{"formula": "α-cristobalite SiO2(101) with 4.9 single silanols per nm²", "case": "band of the torsion of OH bonded to Si (2 modes per cell) at the reacting site before the step Hf-O-H* + HfCl4 → Hf-O-HfCl3* + HCl (earlier: HfCl4 binds at O-H and loses Cl as HCl, then H2O replaces the grafted group's Cl with OH, releasing HCl (three times)), 1.6 nm² cell", "xc": "DFT (PBEsol)", "remark": "not checked against measurements; rough, from few k-points", "IIR per cell (in-plane, x + y) [km/mol]": 280}
{"formula": "HfO2(-111) (monoclinic, clean surface)", "case": "band of the symmetric N-C stretch of CH3 bonded to N (mixed with the rock of CH3 bonded to N; one mode per cell) at the reacting site after the step SiMe3(NMe2) → SiMe3* + NMe2*, supercell cross-section 1.3 nm²", "xc": "DFT (PBEsol)", "remark": "not checked against measurements; the product may have lower forms", "out-of-plane IR intensity per cell [km/mol]": 16}
{"formula": "otherwise hydrogen-covered silicon (110) face", "case": "band of the Si-H stretch of SiH bonded to three Si (one mode per cell) at the reacting site after the step GeH4(g) → GeH3* + H* (at two bonded surface atoms (bare Si and bare Si)), supercell cross-section 1.3 nm²", "xc": "rev-vdW-DF2", "remark": "not checked against measurements; the product may have lower forms", "out-of-plane IR intensity per cell [km/mol]": 8.6}
{"formula": "β-Si3N4(0001) with 6.0 NH2 and 6.0 NH per nm²", "case": "band of the N-H stretch of NH bonded to two Si (one mode per cell) at the reacting site before the step N-HfCl3* + NH3 → N-HfCl2(NH2)* + HCl (earlier: HfCl4 binds at N-H and loses Cl as HCl), 1.5 nm² cell", "xc": "DFT (PBEsol)", "remark": "not checked against measurements", "out-of-plane IR intensity per cell [km/mol]": 15}
{"formula": "Ge(100)-2×1 saturated with one OH and one H per dimer (OH groups aligned on one side of the row)", "case": "band of the symmetric Mo-O stretch of O bonded to Mo (one mode per cell) at the reacting site after the step O-H* + MoO2Cl2 → O-MoO2Cl* + HCl, supercell cross-section 1.3 nm²", "xc": "r2SCAN+rVV10", "remark": "not checked against measurements; this method's intensities are noisy on Si and Ge, and weak ones by twofold or more; the product may have lower forms", "out-of-plane IR intensity per cell [km/mol]": 0.1}
{"formula": "diamond(111) with each topmost C atom bonded to one H atom", "case": "band of the antisymmetric C-H stretch of CH3 bonded to Si (6 modes per cell) at the reacting site after the step C-H* + SiMe3(NMe2) → C-SiMe3* + HNMe2, supercell cross-section 0.9 nm²", "xc": "DFT (PBEsol)", "remark": "not checked against measurements; the product may have lower forms", "out-of-plane IR intensity per cell [km/mol]": 17}
{"formula": "(2×1)-reconstructed Si0.5Ge0.5(001) surface terminated with hydrogen except at the reaction site", "case": "band of the rock of SiH3 bonded to Si (mixed with the motion of the slab's own bonds; 4 modes per cell) at the reacting site after the step Si2H6(g) → SiH3* + SiH3* (at the two atoms of one dimer (bare Si and bare Si)), supercell cross-section 2.5 nm²", "xc": "r2SCAN+rVV10", "remark": "not checked against measurements; this method's intensities are noisy on Si and Ge, and weak ones by twofold or more; the product may have lower forms", "out-of-plane IR intensity per cell [km/mol]": 1.1}
{"formula": "hydroxylated α-Al2O3(0001) surface with 15.3 bridging OH groups per nm²", "case": "band of the bend of OH bonded to two Al (the 2nd highest in wavenumber of 3 such; one mode per cell) at the reacting site before the step O-H* + Hf(MeCp)2Me(OMe) → O-Hf(MeCp)2(OMe)* + CH4, supercell cross-section 1.4 nm²", "xc": "DFT (PBEsol)", "remark": "not checked against measurements; less sure, as it couples to atoms that were held; rough, from few k-points", "IIR per cell (in-plane, x + y) [km/mol]": 17}